Computed values

indium metal(001) (#139), 4.6 Å film | PW91 (remark: doubtful) | density of states within about 0.2 eV of the Fermi energy: 0.822 states/eV per atom